First-principles data

PtNi2CuAl2(110) in P4mm, 8.2 Å thick film / r2SCAN-L (remark: doubtful: it includes the strain energy of another functional's geometry) / surface energy: 1.48 J/m²